First-principles data

Mg5Sb (Cmmm), Sn substituting for Mg (site 2 of 3), 1 in 30 | DFT-PBEsol | substitution energy: -0.26 eV
PtAg5 (P4/mmm), v_Ag^{0} (site 3 of 3), 24-atom host supercell, Pt-rich regime | SevenNet-0 (machine-learned potential) | E_f: 0.94 eV